Simulation summary

[r2SCAN+rVV10] triclinic AgTa2F12 [#2]: shear modulus μ = 9.5 GPa, Young's modulus (Y) = 24.7 GPa, Poisson coefficient = 0.31, mass density = 5.54 g/cc, bulk modulus B = 20.9 GPa, AU = 3.4